Simulation summary

r²SCAN gives MgCu6Al6 (Immm, No. 71) a reflectivity (450 nm) of 69 %, a reflectivity (550 nm) of 64 %, a reflectivity (633 nm) of 63 % and a reflectivity (650 nm) of 64 %.

r²SCAN gives Sc4CSb2 (I4/mmm, No. 139) a mean Sc Bader volume of 11.9 Å3, a mean C Bader volume of 16.5 Å3 and a mean Sb Bader volume of 41.2 Å3.

r²SCAN+rVV10 gives the Mössbauer signal from 121Sb nuclei in BaIrSb (P213, No. 198) a δ(Sb) relative to InSb of 1.77 mm/s, a nuclear quadrupole coupling constant of antimony of -7.05 mm/s, a principal EFG component Vzz at the Sb site of 16.1 ×10²¹ V/m² and an EFG asymmetry parameter η at the Sb site of 0.00.

r²SCAN predicts that Y4MgS5 (I4/m, No. 87) has a daylight transmittance of a 10 nm film of 72 %, a width of the energy range where the principal components of Re ε differ in sign of 0.00 eV and a mean imaginary dielectric constant ε₂ due to interband transitions at wavelengths of 800 to 2500 nm of 23.

r²SCAN gives Hf10AuSn7 (P-31m, No. 162) a 5p orbital population per Sn atom (occupied states) of 3.0 and a DOS-weighted average of E − EF over occupied Sn 5p states of -2.98 eV.

r²SCAN+rVV10 predicts that MgGa2I8 (C2/m) has a mean Mg Bader volume of 6.6 Å3, a mean Ga Bader volume of 15.3 Å3 and a mean I Bader volume of 48.9 Å3.

HSE06 predicts that Cr2TiO4 (I41/amd, No. 141) has a calculated energy gap of 2.75 eV.

r²SCAN+U predicts that Na2Ni(SeO4)2·2H2O (P-1, No. 2) has a C45 of 0.2 GPa, a C46 of -0.9 GPa and a C56 of 3.7 GPa.